Calculations on MgSc2Zn [P4mm, tetragonal] with WC yield a volume of 20.5 Å³/atom.
With DFT (PBEsol), we obtain for ZrZnPb2 [P4/mmm, tetragonal] (at a pressure of 1.5 GPa) a calculated band gap of 0.00 eV.
With optB88-vdW, we obtain for W2SnSe3S2Te [Cm] a formation energy of -0.34 eV/atom.
With r2SCAN meta-GGA, we obtain for TaNbTi2C2 [P3m1, trigonal] (lattice fixed to that of TaNbMo2C2) a mean distance to the nearest neighbour of 2.146 Å and a mean distance from the Ti site to its 3 nearest neighbours of 2.133 Å.
Calculations on vanadium(IV) sulfide [R-3m, rhombohedral] ((0001) in-plane biaxial strain of -0.8%) with PBEsol+DMFT yield a largest lasting moment of a d shell in the paramagnet of 0.355 μB, a largest instantaneous moment of a d shell of 1.819 μB and a mass enhancement of the quasiparticles of 1.360.
With PBE0, we obtain for MgSn4Se5 [C2/m] (on the lattice of MgPb4Se5) a calculated smallest direct gap of 1.212 eV.
Calculations on Sc2Ga2AlN5 [R3m, rhombohedral] with EV93 yield a hole mass (harmonic mean over directions) of 0.690 m_e.
With PET-OMAD-S (machine-learned potential), we obtain for SnSiAs2 [I-42d, tetragonal] a formation energy of 0.11 eV/atom.
With DFT (PBEsol), we obtain for CaTi2Cu3 [P4/mmm] a formation energy of -0.02 eV/atom.
With DFT (PBEsol), we obtain for cadmium monoxide [Pm-3n, cubic] a calculated band gap of 0.24 eV. Measurements on CdO (rock-salt, Fm-3m) find a band gap of 0.8 eV (298 K, indirect).
Calculations on CoNi5 [Cmmm] with r2SCAN meta-GGA yield a magnetic moment of 0.93 μB/atom.
Calculations on LiAg2SO4F [P-42m, tetragonal] with r2SCAN meta-GGA yield a volume of 12.8 Å³/atom.
With HSE06 hybrid DFT, we obtain for Ti2Zn [P6_3/mmc, hexagonal] (remark: doubtful: a missing or small moment may come from starting with too little spin, or none) a bulk modulus of 121 GPa.
With DFT (PBEsol), we obtain for InAl2NP2 [I-4m2] a bulk modulus of 98 GPa.
Calculations on Rb2NaAgTiSe4 [C222, orthorhombic] with MACE-MPA-0+D3(BJ) (machine-learned potential) yield a formation energy of -1.05 eV/atom.
Calculations on Y4S4TeSe [C2/m, monoclinic] with DFT (PBEsol) yield a formation energy of -1.98 eV/atom.